First-principles data

## CdHgI4 [P-4m2]
LDA results
hole mass (harmonic mean over directions): 0.498 m_e

## cadmium zinc arsenide CdZnAs4 [#22]
PET-OMat-S (machine-learned potential) results
shear modulus (Hill average): 19.89 GPa
Young's modulus (Hill average): 50.63 GPa
Poisson's ratio (Hill average): 0.273
longitudinal speed of sound in a polycrystal: 3.431 km/s
transverse speed of sound in a polycrystal: 1.919 km/s
elastic Debye temperature: 219.1 K

## Cd6SeSTe4 [#143]
PBE results
hole mass (harmonic mean over directions): 0.163 m_e

## barium zirconium lead oxide Ba2ZrPbO6 [#123]
PBE results
lattice constant a: 6.033 Å
lattice constant c: 4.288 Å
density: 7.119 g/cm³
mean distance to the nearest neighbour: 2.289 Å
shortest distance from O to its first shell of neighbours: 2.085 Å
longest distance from O to its first shell of neighbours: 2.181 Å